crystal  space group  system  expt.  method  remark  result
Ta6Co16Ge7  Fm-3m  -  -  PBE  -  maximum atom-resolved spin moment 0.000 Bohr magnetons
MgCaAsI  Pmm2  under biaxial strain of +2% in the (001) plane  -  PET-OMat-S+D3(BJ) (machine-learned potential)  -  softest optical mode frequency at q = 0 (negative if unstable) 39.03 cm⁻¹
Al₂BiLaO₆  I4̄2m  -  -  PBEsol  -  formation enthalpy -2.82 eV/atom
InCu₂AlO₄  P3̄m1  under biaxial strain of -2.4% in the (0001) plane  -  PBEsol  -  volume 11.4 Å^3/atom
In₄P₃As  Amm2  -  -  PBE  -  formation enthalpy -0.23 eV/atom
In₈Te₂Se₃S₃  Pm  under biaxial strain of +1.5% in the (001) plane  -  HSE06@PBE  -  calculated minimum direct band gap 0.769 eV
GaBNAs  Pmn2₁  at the lattice parameters of GaBNP  -  HSE06  -  calculated minimum direct band gap 1.899 eV
NiPtIr₂Si₄  Pm  +2.4% biaxial strain parallel to (100), zero out-of-plane strain  -  PBEsol  -  DOS within ~0.2 eV of EF 0.177 states/eV per atom; energy difference ΔE with respect to the unstrained lattice 21.68 meV atom⁻¹; mean in-plane stress σ∥ (positive = tensile) 9.890 GPa
AuCaAs  P6₃/mmc  -  -  HSE06  -  calculated band gap Eg 0.00 eV
YAlN2  R3m  -  -  PBE  -  average electron effective mass 0.24 mₑ
B2 LaAg  -  under biaxial strain of -1% in the (001) plane  -  PET-MAD-S 1.6 (machine-learned potential)  without LO-TO splitting  highest-frequency Γ mode without LO–TO splitting 92 cm⁻¹
TiHfMg₄S₈  P222₁  -  -  PBEsol  -  hole effective mass mh* harmonically averaged over directions 0.710 mₑ
CdBeSeS  Pmm2  -  -  PBEsol  -  average electron effective mass 0.18 mₑ
Zn2InN  Cmcm  -  -  PET-MAD-S 1.6 (machine-learned potential)  -  formation enthalpy 0.08 eV/atom
SnHfTe₄  P3̄m1  -  -  HSE06  -  calculated band gap Eg 0.00 eV
BiAgNa₂Sb₂  P4̄m2  -  -  PET-MAD-S 1.6 (machine-learned potential)  doubtful: it relaxed to a cell whose proportions differ from the given one's by over 8%; without LO-TO splitting  highest-frequency Γ mode without LO–TO splitting 146 cm⁻¹
PtNa₂O₂  Immm  +1% axial strain in the [001] direction  -  PBE  -  energy difference ΔE with respect to the unstrained lattice 0.350 meV atom⁻¹; σ_uniaxial (tensile > 0) 0.936 GPa
β-quartz SiO₂  -  -  -  PET-MAD-S 1.6 (machine-learned potential)  -  relative total energy (C2/c phase taken as zero) -3.56 meV atom⁻¹
cubic TiBaO₃  Pm3̄m  under biaxial strain of +1.2% in the (111) plane  unstrained TiBaO3 (Pm-3m): band gap = 3.41 eV (thermal gap from high-temperature equilibrium conductivity (above 600 C), conductivity minimum vs PO2)  GW (G0W0 from PBEsol)  -  calculated band gap Eg 2.97 eV
ZrHfS₄  I4̄m2  -  -  PBE  -  calculated density 4.573 g/cm^3; avg. NN distance rNN 2.533 Å; unit-cell edge length a 5.061 Å; length of lattice vector c 11.28 Å; mean distance between the sulfur site and the 3 closest atoms 2.543 Å
CoRu₃  Imm2  -  -  PBEsol  -  formation enthalpy 0.09 eV/atom
NbAg₃Se₄  Ima2  -  -  PBEsol  -  formation enthalpy -0.19 eV/atom
Sr₂F₃Cl  R3m  -  -  PBEsol  without LO-TO splitting  highest-frequency Γ mode without LO–TO splitting 331 cm⁻¹
fcc Ag  -  -  shear modulus = 29 GPa (polycrystal, cast block, average over directions, torsion), Young's modulus = 83 GPa (polycrystal, annealed, commercial purity), C11 = 124 GPa (fcc, 298 K), C12 = 89.7 GPa (fcc, single crystal, 298 K)  LDA  -  DOS within ~0.2 eV of EF 0.255 states/eV per atom; average electron speed at the Fermi level 14.38 10⁵ m/s; polycrystalline shear modulus in the Voigt-Reuss-Hill approximation 38.21 GPa; aggregate Young's modulus Y (VRH) 105.0 GPa; C11 166.3 GPa; C12 125.8 GPa